According to py-sc-fermi, on r2SCAN's energies with HSE06's band edges, BeZnGe2As4 (#7) (put: acceptor, on: cation, density: saturated, kelvin: 300, level: hse06-edges) has a log10 of the free holes per cm³ at 300 K of 19.6 and a Fermi level at 300 K, above the valence-band top of -0.07 eV.